Simulation summary

Q: What does DFT (r2SCAN) give for BaAlSn3 intermetallic (I4mm, #107)?
A: The cell volume per atom is 29.7 Å3/atom.